## Li2NiFe3F12 in Cmm2
r2SCAN+U results
E_form: -2.7 eV atom⁻¹

## rutile-type iron(II) fluoride
HSE06 results
E_form: -2.6 eV atom⁻¹
observed: formation enthalpy -703 kJ/mol (298 K)

## NaCaYH6 in P-6
r2SCANh results
E_form: -0.6 eV atom⁻¹

## GdHfIr2 in Fm-3m
r²SCAN results
E_form: -0.8 eV atom⁻¹

## ScNb3O6 in P6_3/mcm
r²SCAN results
E_form: -3.0 eV atom⁻¹

## Tl2CuF4 in Cmce
r²SCAN results
E_form: -1.9 eV atom⁻¹

## MnAu3 in P63/mmc
r²SCAN results
E_form: -0.2 eV atom⁻¹

## NbRh3B in Pm-3m
r²SCAN results
E_form: -0.3 eV atom⁻¹